Calculated properties

DFT-r2SCAN predicts that Zn substituting for Co (site 4 of 5) in RhCo4 (P-6m2) (4.17% Zn) has a D(E) averaged from about 0.4 eV below to about 0.4 eV above E$_{F}$ of 0.782 states/eV per atom, a spin polarization P close to the Fermi level of -54.52 %, a total spin moment m$_{s}$ of the cell of 45.68 μ_B and a max. atomic spin moment m$_{s}$ of 2.105 μ_B.